ordered Mo0.75W0.25Te2, sheet
functional: PET-OMat-S (machine-learned potential)
remark: doubtful: the cell and its end members may not have kept one structure
mixing enthalpy ΔH_mix with respect to MoTe2 and WTe2 in the same 2D structure: -0.903 meV per atom

Mo2WTe6, sheet
functional: LDA
remark: doubtful: the cell and its end members may not have kept one structure
mixing enthalpy ΔH_mix with respect to MoTe2 and WTe2 in the same 2D structure: -0.944 meV per atom

MoW2Te6, sheet
functional: RPBE
remark: doubtful: it includes the strain energy of another functional's geometry
mixing enthalpy ΔH_mix with respect to MoTe2 and WTe2 in the same 2D structure: -1.291 meV per atom